La3SbO7 (No. 63), (001) facet, La2O3 termination above 2 O, from the bulk band edges by r²SCAN => electron affinity 0.6 eV
ordered GaAs0.25P0.75 (No. 215), (100) facet, a half-occupied layer of Ga termination above AsP, from the bulk band edges by r²SCAN => electron affinity 3.4 eV
MgZnS2 (Pmc21), (100) surface, ending in MgS over ZnS, from the bulk band edges by r²SCAN => electron affinity 2.9 eV
Th2N2Te (No. 139), (103) facet, N termination above Th2Te, from the bulk band edges by HSE06 => electron affinity 2.2 eV
Al2GeSe (I-42d), (101) surface, ending in half a plane of Al over Ge, from the bulk band edges by HSE06 => electron affinity 3.5 eV
LiGaCl4 (lithium gallium chloride) (No. 14), (100) facet, Cl termination above GaCl, from the bulk band edges by r²SCAN => electron affinity 3.6 eV
Mg3In2Se6 (magnesium indium selenide) (No. 146), (11-20) facet, Se (out of Mg2Se2) termination above Mg (out of MgSe) and In2Se3, from the bulk band edges by r2SCAN+rVV10 => electron affinity 4.5 eV
H-LaBO3, (001) facet, 2 O termination above La, from the bulk band edges by HSE06 => electron affinity 0.3 eV